Simulation summary

We ran r2SCAN+rVV10 on P4/mbm Nb3B2(110) on Cmc21 Bi2SiO5(110) (remark: this method failed a lab check: work of separation) and found that its work of separation is 3.01 J/m².

When a ZrC(100)/Zr2Ni(211) stack is calculated with r2SCAN+rVV10, the work of separation is 2.90 J/m², the shortest distance across is 1.91 Å and the contact potential is 0.0805 eV.

When the Ba2SnO4(001)/SrN6(001) interface, fit 2 is calculated with r2SCAN+rVV10 with HSE06 band edges, the valence offset (film less substrate) is 1.35 eV and the conduction offset (film less substrate) is 0.859 eV.

We ran a dielectric-dependent hybrid + spin-orbit coupling on the interface of β-Ga2O3 with β-Ga1.5In0.5O3, strained to β-AlIn0.5Ga0.5O3 (−201) (remark: this method failed a lab check: barrier for holes) and found that its hole barrier from the first layer into the second is -0.246 eV.

When Hf5BN4 (I4/m) is calculated with r2SCAN, the net magnetic moment is 0.00 μB/atom.

When a ScAl3(100)/tetragonal HfO2(001) stack is calculated with r2SCAN+rVV10 (remark: this method failed a lab check: work of separation), the work of separation is 1.41 J/m².

When a hexagonal CdSe(11-20)/Ca2SiO4(100) stack is calculated with r2SCAN+rVV10, the work of separation is 0.554 J/m², the shortest distance across is 2.28 Å and the interface dipole is 2.43 eV.

We ran r2SCAN+rVV10 with HSE06 band edges on P6222 NbGe2(10-10) on P4mm BaTiO3(110) (remark: this method failed a lab check: a barrier's change between two metals on one substrate) and found that its electron barrier is 0.0303 eV and its hole barrier is 3.25 eV.

When the interface of KNbO3 with LaY0.5Al0.5O3, strained to SrTiO3 (001) is calculated with a dielectric-dependent hybrid + spin-orbit coupling, the hole barrier from the first layer into the second is 0.0725 eV, the calculated first layer's gap is 2.98 eV and the calculated second layer's gap is 6.82 eV.

When the ZrS2(0001)/Si(110) interface, fit 4 is calculated with r2SCAN+rVV10 with HSE06 band edges, the valence offset (film less substrate) is -0.240 eV and the conduction offset (film less substrate) is 0.315 eV.

We ran r2SCAN+rVV10 on Ag(001) on NaF(110) (rock salt structure) and found that its spacing is 2.59 Å.

We ran r2SCAN+rVV10 with HSE06 band edges on the InGaP2(100) [zincblende (110)]/KNdS2(10-14) interface (remark: 4f levels left out) and found that its valence offset (film less substrate) is 1.40 eV and its conduction offset (film less substrate) is 0.110 eV.